Calculated properties

We ran r²SCAN on Tl₂TiO₃ (Pnma) and found that its electron effective mass along the c axis is 0.30 mₑ, its electron m* (∥ a) is 0.46 mₑ and its conduction-band effective mass along b is 0.71 mₑ.

When samarium disilicate (P2₁/c) is calculated with r²SCAN, the avg. Bader vol. (Sm) is 14.9 Å³, the avg. Bader vol. (Si) is 2.7 Å³ and the avg. Bader vol. (O) is 13.8 Å³.

We ran r²SCAN on SmRhO₃ (Pnma) and found that its nearest-neighbour Rh–O distance is 2.04 angstrom and its nearest-neighbour Sm–O distance is 2.28 angstrom.

We ran r2SCAN+rVV10 on Bi₃InSn₂Se₈ (C2/m) and found that its shear modulus μ is 20.1 GPa, its tensile modulus is 50.7 GPa, its Poisson's ratio is 0.27, its ρ is 6.76 g/cc, its hydrostatic bulk modulus is 34.1 GPa and its Ranganathan–Ostoja-Starzewski anisotropy index is 0.82. When it is measured, the density is 6.954 g/cm³ (monoclinic, calculated from X-ray cell).

When Hf₂MoAl (Fm3̄m) is calculated with r²SCAN, the real relative permittivity (n² − k²) at 633 nm is 2.8 and the optical dielectric constant (imaginary part, 633 nm) is 19.

When Ba₂UCmO₆ (Fm3̄m) is calculated with r2SCAN+U, the total magnetic moment is 8 μB per formula unit and the saturation magnetization is 0.53 T.

When WMnPd₆ (P4/mmm) is calculated with r²SCAN, the volume-specific absorption cross-section σ_abs/V of a small sphere in H₂O (400–700 nm) is 8.8 μm²/μm³ and the volume-specific absorption cross-section σ_abs/V of a small sphere in H₂O (700–1350 nm) is 2.5 μm²/μm³.

When SrSnF₆ (P312) is calculated with r²SCAN, the compression modulus is 26 GPa.

We ran r²SCAN on Ca3GaAlSi2 (Imm2) and found that its magnitude of e²qQ/h at the Al site is 5.25 MHz and its highest nuclear quadrupole resonance frequency of aluminum is 1.49 MHz.

When Na₂LiNi₃O₆ (P1̄) is calculated with r2SCAN+U, the avg. Bader charge (Na) is 0.86 e, the avg. Bader charge (Li) is 0.91 e, the avg. Bader charge (Ni) is 1.43 e and the avg. Bader charge (O) is -1.15 e.

When LaCuGa11 (C2/m) is calculated with r²SCAN, the nearest-neighbour Cu–Ga distance is 2.62 angstrom, the nearest-neighbour Ga–Ga distance is 2.62 angstrom and the nearest-neighbour La–Ga distance is 3.32 angstrom.

When Ba₄Ta₃VO₁₂ (Im3̄m) is calculated with r2SCAN+U, the absolute local spin moment on V including SOC is 2.03 Bohr magnetons and the total spin magnetic moment with spin-orbit coupling is 2.05 μB per formula unit.